DFT results

Task: estimate the r²SCAN+rVV10 result for Sb$_{2}$SiTe$_{4}$ (space group No. 160).
Answer: elastic shear modulus 23 GPa and Young's modulus (Y) 55 GPa

Task: estimate the r2SCAN result for CaSc$_{35}$Sb$_{18}$P$_{18}$ (space group No. 156).
Answer: magnetic moment per atom 0.00 μB per atom